Calculated properties

At the r²SCAN ΔSCF on r²SCAN+rVV10 geometries level, a surface Co atom (bonded to 9 Co, and to F of the adsorbate; level with the adsorbate-free surface's top heavy atom; one of 6 alike) beside reacted SF4 (split into F2S (on Co) and 2 × F (on Co)) on pristine Co(0001) (adsorbate coverage of 1.19 per nm²) (remark: its lab check passed, but had no case like this; other products may be lower; about the mean of a spin-split line) shows a Co 2p3/2 chemical shift referenced to the substrate's own Co 2p3/2 line of -0.05 eV, an initial-state part of BE(Co 2p3/2) − BE(substrate Co 2p3/2) of -0.11 eV and a Co 2p3/2 core-level shift from the substrate line (final-state part only) of 0.06 eV.
According to RPBE ΔSCF on r²SCAN+rVV10 geometries, a Co atom (in C12H9Co2O6; bonded to 4 C; one of 2 alike) of reacted dicobalt hexacarbonyl tert-butylacetylene (split into C12H9Co2O6 (on Pt) and H (on Pt)) on pristine Pt(111) (adsorbate coverage of 0.94 per nm²) (remark: not checked against measurements; other products may be lower; less sure for a transition metal in a compound) has a core-level Co 2p3/2 binding-energy shift (relative to Co bonded to 5 C and Co in gaseous CCTBA, after adding the adsorbate-free surface's work function) of -2.06 eV.
At the PBEsol ΔSCF on r²SCAN+rVV10 geometries level, a Co atom (bonded to H, 5 C and Co) of intact adsorbed dicobalt hexacarbonyl tert-butylacetylene on Ir(111)-(2×2)-O (θ = 1/4, fcc sites) (adsorbate coverage of 0.98 per nm²) (remark: not checked against measurements; at best metastable, as a reacted form is lower; less sure for a transition metal in a compound) shows a core-level Co 2p3/2 binding-energy shift (relative to Co bonded to 5 C and Co in gaseous CCTBA, after adding the adsorbate-free surface's work function) of -1.26 eV.
According to r²SCAN ΔSCF on r²SCAN+rVV10 geometries, a surface Co atom (bonded to 7 Si, and to P of the adsorbate; 0.2 Å below the adsorbate-free surface's top heavy atom) beside intact adsorbed PCl3 on CoSi2(111) (bare, Si-Co-Si termination) (adsorbate coverage of 0.91 per nm²) (remark: its lab check passed, but had no case like this; at best metastable, as a reacted form is lower) has a Co 2p3/2 chemical shift referenced to the substrate's own Co 2p3/2 line of 0.20 eV, an initial-state part of BE(Co 2p3/2) − BE(substrate Co 2p3/2) of 0.38 eV and a Co 2p3/2 core-level shift from the substrate line (final-state part only) of -0.18 eV.
According to HSE06 ΔSCF on r²SCAN+rVV10 geometries, a Co atom (bonded to 7 C) of intact adsorbed CoCp(CO)2 on hydroxylated m-ZrO2(-111) slab with 4.5 bridge-bonded OH per nm² of surface (adsorbate coverage of 0.75 per nm²) (remark: not checked against measurements; less sure for a transition metal in a compound) has a core-level cobalt 2p3/2 binding-energy shift relative to Co bonded to 7 C in gaseous CoCp(CO)2 of -0.32 eV.